Within r2SCAN on HSE06 geometries, Al_{Si}-Cuᵢ in low quartz (silicon dioxide) (charge -1, spin 1/2, about C2 symmetry, nucleus: O with 2 Si at 1.62 Å, 4.59 Å from the atom with the most spin, mean of 2 alike) (remark: this charge is never the stable one) is found to have a quadrupole coupling eQVzz/h of ¹⁷O of -4.76 MHz and a net spin on the atom (in its Voronoi cell) of 0.008 electrons.
Within r2SCAN, a Ga atom (bonded to 4 O; 3.68 Å from the defect) at interstitial H (charge -1; as H on metal; nearest metals Ga at 1.5 Å, Ga at 2.0 Å, Ga at 3.2 Å, Zn at 3.3 Å and Ga at 3.6 Å) in amorphous GaZnO_x (Ga/Zn = 5/1) (remark: such values missed their lab check; a learned potential made the glass; usually not the lowest form at this charge; includes a lasting rearrangement of the glass) is found to have a quadrupole coupling C_Q of ⁷¹Ga of 22.2 MHz and a field-gradient asymmetry η of 0.72.